First-principles data

## Ni₃Rb₂S₄(110) surface [Fmmm, No. 69], d_slab = 5.0 Å
WC results
electron affinity: 2.56 eV

## MoCu₂Se₄ [I4̄2m, No. 121], two-dimensional crystal, 1-layer-thick film
optB86b-vdW results
electron affinity: 4.40 eV

## TaLi₂O₃(010) surface [C2/m, No. 12], d_slab = 13.2 Å
HSE06 results
electron affinity: 2.36 eV

## Ga₄N₂PAs(010) surface [Cm, No. 8], d_slab = 8.8 Å
HSE06 results
electron affinity: 4.23 eV

## Ga₃In₃SSe₅, two-dimensional crystal
GGA-PBEsol results
electron affinity: 4.23 eV

## MgAgAs-type PtLuSb(110) surface, d_slab = 6.8 Å
HISS results
electron affinity: 3.83 eV

## CuKSe(112̄0) surface [P6₃/mmc, No. 194], d_slab = 6.2 Å
r²SCAN results
electron affinity: 2.29 eV

## CaCs₂ClI₃(100) surface [Immm, No. 71], d_slab = 10.7 Å
HSE06 results
electron affinity: 1.44 eV

## CoBaTe₂O₈(100) surface [C2/m, No. 12], d_slab = 12.7 Å
r²SCAN results
electron affinity: 4.97 eV

## ordered BeSe₀.₅Te₀.₅(110) surface [I4̄2d, No. 122], d_slab = 9.5 Å
r²SCAN results
electron affinity: 3.56 eV

## ordered Ga₀.₅Al₀.₅As₀.₅Sb₀.₅(100) surface [Pmm2, No. 25], d_slab = 14.6 Å
WC results
electron affinity: 4.08 eV

## ZrTeS4 [P2/m], sheet, 4 layers
HSE06+D3 results
electron affinity: 4.62 eV